When an O vacancy with added 2 H near the interface of amorphous La2O3 on amorphous SiO2 (1.8 Å into the amorphous La2O3 from interface 1) is calculated with TASK (remark: one site in one model; a metastable level in HSE06; the passivant doesn't stay bonded at the defect; includes a wider rearrangement of the stack; its depth differs with its charge; the same calculation in HSE06 missed its lab check), the (+3/+2) charge transition level above the VBM of amorphous La<sub>2</sub>O<sub>3</sub> is 0.82 eV. When H interstitial near the amorphous La<sub>2</sub>O<sub>3</sub>/amorphous HfO<sub>2</sub> interface (z = 0.1 Å into a-La<sub>2</sub>O<sub>3</sub> (z = 0 at interface 1), nearest bonded atoms 1 O at q = +1, 1 Hf and 2 La at q = -1) is calculated with HISS (remark: one site in one model; the same calculation in HSE06 missed its lab check), the (+1/-1) charge transition level above the VBM of amorphous La<sub>2</sub>O<sub>3</sub> is 3.59 eV.